Simulation summary

crystal; symmetry; method; remark; maximum zone-center phonon frequency (no LO-TO splitting) [cm^-1]
Zn₂AuBa; R3̄m, No. 166; DFT (PBEsol); without LO-TO splitting; 165
Al₃PdTi₂; R3̄m, No. 166; r2SCAN meta-GGA; without LO-TO splitting; 517